Computed values

amorphous In-Ga-Zn oxide (In:Ga:Zn = 1:1:4), O atom (neighbours Zn at 1.92 Å (which has 4 O), Zn at 1.96 Å (4 O), Zn at 1.97 Å (4 O), Zn at 2.03 Å (4 O)), defect-free, quenched sample 4 / LAK ΔSCF on r2SCAN geometries (remark: not checked against measurements; a learned potential made the glass) / O 1s chemical shift in binding energy, referenced to the average of all O sites in the defect-free film -0.37 eV
the gas-phase oxidative addition Ru(CH2CHCHCH2)(CO)2 + NH3 → RuH(CH2CHCHCH2)(NH2)(CO)2 / transition-state theory with Eckart tunneling on ωB97M-V//ωB97X-D3(BJ) (remark: this method missed its lab check on rates; part of the path wasn't followed, so the barrier may be higher; may be far slower at low pressure) / log10 of the ratio of reaction rate to collision rate at 100 °C in the high-pressure limit -17.4 / log10 of the ratio of reaction rate to collision rate at 200 °C in the high-pressure limit -14.7 / log10 of the ratio of reaction rate to collision rate at 300 °C in the high-pressure limit -12.9 / log10 of the ratio of reaction rate to collision rate at 400 °C in the high-pressure limit -11.7
cubic RuAl (space group Pm-3m), self-supporting film (orientation (100), thickness 1.04 nm), 7 atomic layers, Al-terminated on both sides, ordered O adlayer of 5.6 atoms/nm² on the top surface / RPBE on rescaled r2SCAN geometries (remark: not checked against measurements) / oxygen adsorption energy ΔE_ads per adatom (referenced to ½ O2, negative if favorable, without zero-point correction) -2.90 eV
alpha-quartz SiO2 (space group P3_221), germanium-vacancy pair (Ge_Si–Vac_O), charge +1, spin 1/2, about C1 symmetry, nucleus: Ge with 3 O at 1.75 Å, part of the defect and with the most spin / PBEsol on HSE06 geometries (remark: this charge is never the stable one; the isotropic part lacks core polarization) / isotropic component of the germanium-73 hyperfine tensor -622 MHz / anisotropic ⁷³Ge hyperfine coupling constant b (A∥ = a + 2b) -20.5 MHz
V_O with added F near the a-HfO2/a-In3GaZn2O8 interface, distance from interface 1 into the amorphous HfO2: 0.8 Å / HSE06 (remark: one site in one model; the defect moves or rebonds away from this site; a lower structure may be missing; not checked against measurements) / energy of reaction for passivation, atoms referenced to F2 molecules, Fermi energy at midgap of a-In3GaZn2O8 (negative = exothermic) -2.60 eV / E_reaction (passivation by HF, −1/2 H2) at EF = E_midgap of a-In3GaZn2O8, negative for exothermic 0.31 eV
reaction WCl6(gas) + 5/2 Si2H6(gas) ⟶ WSi2(solid) + 3 SiCl2(gas) + 15/2 H2(gas) / ωB97M(2) with measured sublimation enthalpies and rev-vdW-DF2's formation energy of the solid (remark: the same calculation in ωB97M-V missed its lab check) / ΔH_rxn(298 K) -1.68 eV
reaction Ru(C2H5)Cp(CO)2* → Ru(cyclo[CCHCHCHCH])(C2H5)(CO)2* + H* on Ru(0001) precovered with 10.1 H per nm², 1.59 nm² surface supercell / harmonic transition-state theory on r2SCAN+rVV10//rev-vdW-DF2 (remark: the same calculation in rev-vdW-DF2 missed its lab check on clean surfaces' barriers; the search may have missed a lower arrangement of the layer; may be too fast, as any rise to the separated fragments isn't counted) / log10(k1/s⁻¹), forward step, T = 200 °C 9.6 / log10(k1/s⁻¹), forward step, T = 300 °C 10.0 / log10(k1/s⁻¹), forward step, T = 400 °C 10.4 / log10 of the reactive uptake coefficient at 300 °C, excluding site blocking by the layer 0.0
addition reaction WO2Cl2 + HI → WO(OH)Cl2I in the gas phase / ωB97X-D3(BJ) / ΔS‡(298 K, 1 bar) relative to separated reactants on the singlet surface -147.1 J/(mol K) / ZPVE term in the enthalpy barrier for the singlet channel with respect to infinitely separated reactants -0.3 kJ mol⁻¹
atomic F on the Mo(110) surface, the most weakly bound atom of an adsorbed layer of 5.3 F atoms/nm² (3 per cell), with the others left on the surface, most stable site / rev-vdW-DF2 / F z-coordinate relative to the top atoms of the clean slab (positive towards vacuum) 1.52 Å / d_min(F–Mo) 2.13 Å / r(F···F) to the closest other F in the layer 3.13 Å / net Bader charge of F -0.73 e
β-Ga2O3 (201) twin boundary / r2SCAN (remark: from thin grains and few k-points, so it can be tenths of an eV off; may depend on the cell's size) / position of the highest occupied level relative to the bulk valence band edge 0.28 eV / lowest empty level referenced to the bulk CBM -0.01 eV
W self-diffusion along the Σ5 (310)[001] symmetric tilt grain boundary in bcc W / r2SCAN (remark: this method missed its lab check) / formation energy of a W vacancy, E_f^vac 2.45 eV / SIA formation energy of W 3.26 eV
oxygen interstitial in an amorphous Al2O3 capacitor stack with TaN(001) electrodes and 4.8 additional O atoms per nm², in the electrode, 3.3 Å from interface 1, 8.0×10¹³ cm⁻² / HSE06 (remark: one site in one model; not checked against measurements) / E^f at EF of the metal electrode, vs. O2 molecules -0.48 eV